First-principles data

DFT-r2SCAN predicts that the N-vacancy pair (N_O–Va_O) in alpha-stannous oxide (P4/nmm, #129) (in the q = -1 charge state) (remark: such values missed their lab check) has an initial-state chemical shift of the O 1s binding energy with respect to the defect-free host, averaged over 2 atoms located 4.9 Å from the center of the defect of -0.25 eV. DFT-r2SCAN gives Ga on Al's site next to N on O's site in alpha-Al2O3 (R-3c) (charge +3) (remark: such values missed their lab check) an initial-state O 1s BE shift vs. pristine bulk (one atom, 2.9 Å from defect center) of 1.39 eV, an initial-state O 1s BE shift vs. pristine bulk (one atom, 3.3 Å from defect center) of 0.89 eV and an initial-state O 1s BE shift vs. pristine bulk (one atom, 3.5 Å from defect center) of 1.37 eV. DFT-r2SCAN predicts that the Al-Ga pair (Al_Zr–Ga_Zr) in monoclinic zirconium dioxide (in the q = -2 charge state) (remark: such values missed their lab check) has an initial-state O 1s BE shift vs. pristine bulk (one atom, 4.4 Å from defect center) of -0.77 eV. DFT-r2SCAN gives Ga on Mg's site next to a vacancy of Mg in MgO (Fm-3m) (charge -1) (remark: such values missed their lab check) an initial-state chemical shift of the O 1s binding energy with respect to the defect-free host, averaged over 2 atoms located 1.5 Å from the center of the defect of -0.34 eV, an initial-state chemical shift of the O 1s binding energy with respect to the defect-free host, averaged over 2 atoms located 2.6 Å from the center of the defect of 0.28 eV, an initial-state chemical shift of the O 1s binding energy with respect to the defect-free host, averaged over 2 atoms located 2.7 Å from the center of the defect of -1.20 eV, an initial-state chemical shift of the O 1s binding energy with respect to the defect-free host, averaged over 2 atoms located 3.3 Å from the center of the defect of 0.11 eV and an initial-state chemical shift of the O 1s binding energy with respect to the defect-free host, averaged over 2 atoms located 3.4 Å from the center of the defect of -1.22 eV. DFT-r2SCAN predicts that the N-vacancy pair (N_O–Va_Y) in C-type yttria (charge state +2, at the Y site coordinated by 6 O at 2.25–2.33 Å) (remark: such values missed their lab check) has an initial-state O 1s BE shift vs. pristine bulk (one atom, 3.8 Å from defect center) of 0.60 eV, an initial-state O 1s BE shift vs. pristine bulk (one atom, 4.1 Å from defect center) of 0.60 eV and an initial-state O 1s BE shift vs. pristine bulk (one atom, 5.3 Å from defect center) of 0.72 eV. DFT-r2SCAN predicts that the P-vacancy pair (P_Ge–Va_Ge) in alpha-quartz germania (in the q = -1 charge state) (remark: such values missed their lab check) has an initial-state O 1s BE shift vs. pristine bulk (one atom, 4.0 Å from defect center) of -0.15 eV, an initial-state O 1s BE shift vs. pristine bulk (one atom, 4.1 Å from defect center) of -0.56 eV, an initial-state Ge 2p BE shift vs. pristine bulk (one atom, 4.1 Å from defect center) of -0.59 eV, an initial-state Ge 2p BE shift vs. pristine bulk (one atom, 4.6 Å from defect center) of -0.16 eV, an initial-state O 1s BE shift vs. pristine bulk (one atom, 4.7 Å from defect center) of -0.96 eV and an initial-state Ge 2p BE shift vs. pristine bulk (one atom, 5.0 Å from defect center) of -0.14 eV. DFT-r2SCAN predicts that the S-Si pair (S_O–Si_Hf) in monoclinic hafnia (P21/c, #14) (charge state 0, at the O site coordinated by 4 Hf at 2.14–2.25 Å) (remark: such values missed their lab check) has an initial-state O 1s BE shift vs. pristine bulk (one atom, 3.3 Å from defect center) of 0.04 eV, an initial-state chemical shift of the O 1s binding energy with respect to the defect-free host, averaged over 2 atoms located 3.8 Å from the center of the defect of -0.08 eV and an initial-state O 1s BE shift vs. pristine bulk (one atom, 4.0 Å from defect center) of 0.04 eV. DFT-r2SCAN predicts that F on O's site next to Ti on Hf's site in HfZrO4 (Pc) (polar orthorhombic phase, Hf and Zr in alternate (001) planes, charge +1, on the O site with 2 Hf at 2.04 to 2.13 Å and 1 Zr at 2.17 Å) (remark: such values missed their lab check) has an O 1s BE(defective) − BE(pristine), initial state only, single atom, higher-valued of 2 kinds of site at 3.1 Å from the defect centre of 0.49 eV, an initial-state ΔE_B(O 1s), defective minus perfect crystal, for a single atom 3.3 Å from the defect centre (lower signed value of 2 site types there) of 0.15 eV, an initial-state O 1s core-level binding energy shift relative to the pristine crystal, averaged over 2 atoms at 3.3 Å from the defect center (higher value of 2 inequivalent site types at that distance) of 0.21 eV, an initial-state O 1s BE shift vs. pristine bulk (one atom, 3.7 Å from defect center) of 0.19 eV, an initial-state O 1s BE shift vs. pristine bulk (one atom, 3.9 Å from defect center) of 0.14 eV and an initial-state O 1s BE shift vs. pristine bulk (one atom, 4.3 Å from defect center) of 0.23 eV. DFT-r2SCAN predicts that the Ga-Zr pair (Ga_In–Zr_In) in bixbyite indium(III) oxide (defect charge +1, sites: In (6 × O at 2.18 Å) and In (6 × O at 2.13–2.23 Å)) (remark: such values missed their lab check) has an initial-state O 1s BE shift vs. pristine bulk (one atom, 0.8 Å from defect center) of 0.36 eV, an O 1s E_B(defective) − E_B(pristine), initial state only, single atom, 3rd highest value of 3 kinds of site at 2.5 Å from the defect centre of 0.26 eV, an initial-state O 1s core-level binding energy shift relative to the pristine crystal for an atom 2.5 Å from the defect center (2nd highest value among 3 inequivalent site types at that distance) of 0.42 eV, an initial-state ΔE_B(O 1s), defective minus perfect crystal, for a single atom 2.5 Å from the defect centre (highest signed value of 3 site types there) of 0.52 eV, an initial-state O 1s BE shift vs. pristine bulk (one atom, 2.6 Å from defect center) of 0.24 eV and an initial-state O 1s BE shift vs. pristine bulk (one atom, 2.9 Å from defect center) of 0.29 eV.